Simulation summary

[HSE06] alpha-quartz silicon(IV) oxide, Hf–Ge complex (HfSi–GeSi), charge -1, spin 1/2, about C1 symmetry, nucleus: O with 1 Ge at 1.79 Å and 1 Hf at 1.92 Å, 1.79 Å from the atom with the most spin (remark: a lower, rearranged state exists): ¹⁷O isotropic hyperfine coupling constant = -11.4 MHz, axial component of the ¹⁷O hyperfine tensor, (A∥ − A_iso)/2 = -4.58 MHz, oxygen-17 quadrupole coupling constant (QCC) = -3.78 MHz, EFG asymmetry parameter η = 0.34, spin density integrated over the atom's Voronoi cell = 0.026 electrons, integrated s spin density inside the atomic PAW sphere = 0.001 electrons